DFT results

MnAl2Ge (Cmcm)
functional: DFT-r2SCAN
energy of the cheapest swap of two unlike atoms: 0.44 eV

orthorhombic Rb₂SrO₂ (Pbcn, no. 60), elements: metals
functional: DFT-HSE06
energy of the cheapest swap of two unlike atoms: 0.66 eV

hexagonal KNbTe₂ (P6₃/mmc, no. 194), elements: metals
functional: r2SCAN+rVV10
energy of the cheapest swap of two unlike atoms: 4.11 eV

orthorhombic Lu₂NiSi₆ (Cmmm, no. 65), elements: metals
functional: DFT-r2SCAN
energy of the cheapest swap of two unlike atoms: 2.43 eV